Calculated properties

We ran r2SCAN on an O atom (bonded to 1 In and 2 Ga; to 2 In and 2 Ga without the defect; 2.34 Å from the defect) at interstitial H (charge -1; as a hydroxyl; nearest metals Zn at 2.2 Å, Zn at 2.3 Å, Ga at 2.4 Å, In at 2.7 Å and In at 3.0 Å) in glassy InGaZnO4 (remark: not checked against measurements; a learned potential made the glass; it may ionize in a larger cell; metals trap two of the electrons, and in HSE06 such forms are almost never as stable as charge +1; includes a lasting rearrangement of the glass; without the cell's charged background, about 0.2 eV higher per unit of positive charge; with the core hole its sign may differ) and found that its O 1s binding energy shift in the initial-state approximation, relative to the O mean in the pristine film is -0.10 eV and its initial-state contribution to the O 1s binding energy shift, referenced to the same atom with no defect present is 0.00 eV.